Q: What does DFT (r2SCAN) give for LaMg3Ga2 (space group Immm)?
A: The electrons outside the atoms per formula unit is 0.05.

Task: estimate the DFT (r2SCAN) result for V4AuC2As (space group #187).
Answer: states at Fermi level with spin-orbit coupling 0.69 per eV per atom